compound; space group; theory; shear modulus μ [GPa]; Young's modulus (Y) [GPa]
Cu2Nb3Hf2; I4/mmm; DFT (r2SCAN); 40; 111
scheelite-type VLuO4; I4_1/a; r2SCAN+U; 67; 177